Relaxed structures from a DFT study of the reaction OH* + AcOH → OAc* + H2O (surface group's replacement) on hydroxylated anatase TiO2(001), with 4.7 terminal OH per nm²

They can include metastable forms and reference structures, such as a clean host or a free molecule. Learned potentials proposed many of the starting structures, and made any amorphous part.

A slab (C2H14O79Ti36), relaxed in r2SCAN+rVV10 with the first 63 atoms held:
131
Lattice="11.3252 0 0 0 11.3252 0 0 0 27.5" pbc="T T F"
H 8.209 0.358 6
H 1.219 0.565 6.51
H 5.074 3.08 6.616
O 7.602 0.597 6.709
H 11.316 2.146 6.725
O 0.296 0.587 6.818
O 3.492 0.589 6.821
H 3.692 1.567 6.768
H 7.426 2.144 6.76
O 11.254 3.138 6.788
O 4.137 3.077 6.883
O 7.269 3.125 6.881
O 0.017 5.879 7.621
O 3.733 5.895 7.627
O 7.56 5.909 7.598
O 11.28 9.149 7.622
O 3.805 9.166 7.598
O 7.571 9.197 7.658
Ti 11.31 4.165 8.206
Ti 3.755 10.856 8.22
Ti 7.536 10.867 8.233
Ti 3.772 4.221 8.28
Ti 7.527 4.213 8.252
Ti 11.322 10.812 8.269
Ti -0.001 7.499 8.414
Ti 3.772 7.538 8.405
Ti 7.549 7.511 8.417
O 9.453 11.131 8.65
O 5.666 11.151 8.643
O 1.91 3.917 8.657
O 9.411 4.004 8.693
O 5.644 4.198 8.778
O 5.663 7.532 8.775
O 9.434 7.519 8.785
O 1.884 7.566 8.78
O 1.871 10.9 8.752
O 3.765 3.738 10.233
O 7.541 3.722 10.218
O 11.323 3.737 10.187
O 7.551 11.246 10.197
O 11.315 11.25 10.237
O 3.781 11.277 10.204
O 3.774 7.502 10.328
O 7.546 7.479 10.333
O 11.324 7.494 10.337
Ti 1.874 3.714 10.639
Ti 9.431 3.734 10.633
Ti 5.655 11.305 10.639
Ti 9.438 11.298 10.65
Ti 5.659 3.75 10.664
Ti 1.887 7.501 10.727
Ti 5.658 7.518 10.728
Ti 9.437 7.51 10.728
Ti 1.89 11.271 10.658
O 1.876 1.839 11.058
O 5.665 1.846 11.06
O 9.434 1.844 11.06
O 1.883 5.615 11.093
O 5.657 5.632 11.125
O 9.435 5.617 11.103
O 1.894 9.389 11.119
O 5.66 9.404 11.093
O 9.427 9.398 11.096
O 5.635 11.294 12.613
O 9.44 11.291 12.623
O 1.879 3.732 12.675
O 5.664 3.733 12.69
O 9.424 3.731 12.682
O 1.892 7.507 12.674
O 5.66 7.519 12.7
O 9.43 7.507 12.692
O 1.883 11.291 12.654
Ti 1.884 9.414 13.038
Ti 5.649 9.416 13.027
Ti 9.432 9.41 13.025
Ti 5.648 1.833 13.102
Ti 9.413 1.846 13.096
Ti 1.878 1.857 13.106
Ti 1.891 5.61 13.102
Ti 5.667 5.587 13.113
Ti 9.44 5.587 13.122
O 3.766 9.434 13.431
O 11.321 9.412 13.425
O 7.542 9.466 13.409
O 7.54 1.85 13.506
O 11.313 1.839 13.525
O 3.755 1.86 13.543
O 3.798 5.638 13.549
O 11.321 5.627 13.545
O 7.542 5.669 13.567
O 5.652 1.464 15.001
O 9.428 1.52 15.027
O 1.904 5.967 15.013
O 1.878 9.335 14.992
O 5.657 9.408 14.974
O 9.431 9.378 14.969
O 1.853 1.63 15.067
O 9.435 5.744 15.108
O 5.668 5.686 15.168
Ti 7.542 9.406 15.322
Ti 11.317 9.374 15.341
Ti 3.769 9.397 15.352
Ti 3.768 1.39 15.523
Ti 7.526 1.359 15.5
Ti 11.311 1.378 15.484
Ti 7.547 6.02 15.54
Ti 0.02 6.056 15.52
Ti 3.785 6.056 15.515
O 7.538 7.706 16.045
O 3.829 7.731 16.122
O 11.317 11.027 16.111
O 11.269 7.743 16.152
O 3.726 11.008 16.152
O 7.568 10.983 16.166
O 7.517 2.443 16.845
O 3.849 2.443 16.912
O 11.196 2.501 16.939
H 3.78 3.432 17.018
H 0.168 4.033 16.982
O 0.251 5.031 16.953
O 3.44 4.982 16.972
O 7.738 5.194 17.204
H 2.514 5.007 17.268
H 10.424 2.503 17.525
H 8.068 2.953 17.516
C 8.63 4.973 18.141
H 9.607 6.856 18.122
O 8.966 3.824 18.426
C 9.159 6.175 18.848
H 8.325 6.704 19.314
H 9.894 5.886 19.592

A slab (C2H14O79Ti36), relaxed in r2SCAN+rVV10 with the first 63 atoms held:
131
Lattice="11.3252 0 0 0 11.3252 0 0 0 27.5" pbc="T T F"
H 8.209 0.358 6
H 1.219 0.565 6.51
H 5.074 3.08 6.616
O 7.602 0.597 6.709
H 11.316 2.146 6.725
O 0.296 0.587 6.818
O 3.492 0.589 6.821
H 3.692 1.567 6.768
H 7.426 2.144 6.76
O 11.254 3.138 6.788
O 4.137 3.077 6.883
O 7.269 3.125 6.881
O 0.017 5.879 7.621
O 3.733 5.895 7.627
O 7.56 5.909 7.598
O 11.28 9.149 7.622
O 3.805 9.166 7.598
O 7.571 9.197 7.658
Ti 11.31 4.165 8.206
Ti 3.755 10.856 8.22
Ti 7.536 10.867 8.233
Ti 3.772 4.221 8.28
Ti 7.527 4.213 8.252
Ti 11.322 10.812 8.269
Ti -0.001 7.499 8.414
Ti 3.772 7.538 8.405
Ti 7.549 7.511 8.417
O 5.666 11.151 8.643
O 1.909 3.917 8.657
O 9.411 4.004 8.693
O 9.453 11.131 8.65
O 5.644 4.198 8.778
O 5.663 7.532 8.775
O 9.434 7.519 8.785
O 1.884 7.566 8.78
O 1.871 10.9 8.752
O 3.765 3.738 10.233
O 7.541 3.722 10.218
O 11.323 3.737 10.187
O 7.551 11.246 10.197
O 11.315 11.25 10.237
O 3.781 11.277 10.204
O 3.774 7.502 10.328
O 7.546 7.479 10.333
O 11.324 7.494 10.337
Ti 1.874 3.714 10.639
Ti 9.431 3.734 10.633
Ti 5.655 11.305 10.639
Ti 9.438 11.298 10.65
Ti 5.659 3.75 10.664
Ti 1.887 7.501 10.727
Ti 5.658 7.518 10.728
Ti 9.437 7.509 10.728
Ti 1.89 11.271 10.658
O 1.876 1.839 11.058
O 5.665 1.846 11.059
O 9.434 1.844 11.06
O 1.883 5.615 11.093
O 5.657 5.631 11.125
O 9.435 5.617 11.103
O 1.894 9.389 11.119
O 5.66 9.404 11.093
O 9.427 9.398 11.096
O 5.578 11.3 12.608
O 9.496 11.299 12.621
O 1.874 3.732 12.673
O 5.588 3.716 12.669
O 9.509 3.715 12.653
O 1.878 7.514 12.67
O 5.717 7.52 12.712
O 9.372 7.507 12.707
O 1.891 11.284 12.658
Ti 1.883 9.412 13.048
Ti 5.709 9.412 13.048
Ti 9.368 9.408 13.049
Ti 5.604 1.826 13.072
Ti 9.478 1.843 13.063
Ti 1.887 1.863 13.082
Ti 1.879 5.623 13.098
Ti 5.665 5.568 13.105
Ti 9.431 5.568 13.11
O 7.555 1.825 13.441
O 3.78 9.395 13.447
O 11.303 9.378 13.44
O 7.541 9.637 13.425
O 0.019 1.781 13.505
O 3.741 1.819 13.525
O 7.542 5.462 13.477
O 11.316 5.645 13.54
O 3.779 5.67 13.518
O 5.65 1.642 14.996
O 9.46 1.777 15.035
O 1.897 6.005 15.002
O 1.877 9.386 15.011
O 5.677 9.545 15.014
O 9.403 9.497 15.019
O 1.869 1.768 15.087
O 5.632 5.598 15.141
O 9.438 5.63 15.121
O 7.531 7.617 15.068
Ti 7.559 1.664 15.347
Ti 3.779 9.442 15.34
Ti 11.299 9.405 15.325
Ti 7.555 5.977 15.424
Ti 0.024 1.45 15.487
Ti 3.774 1.462 15.53
Ti 0.002 6.056 15.513
Ti 3.785 6.082 15.476
Ti 7.534 9.538 15.477
O 7.578 11.307 16.026
O 3.889 7.765 16.085
O 11.23 7.76 16.103
O 3.723 11.088 16.126
O 11.321 11.104 16.067
O 7.428 3.313 16.273
H 6.567 3.408 16.707
O 3.911 2.509 16.943
O 11.254 2.504 17.017
H 3.743 3.492 17.016
H 0.176 4.056 17.02
O 0.301 5.046 16.951
O 3.402 5.028 16.952
H 2.456 5.049 17.187
O 7.415 8.759 17.33
O 7.422 6.495 17.375
H 10.486 2.371 17.585
C 7.263 7.637 17.907
C 6.837 7.66 19.34
H 5.768 7.429 19.365
H 6.999 8.638 19.784
H 7.351 6.878 19.895
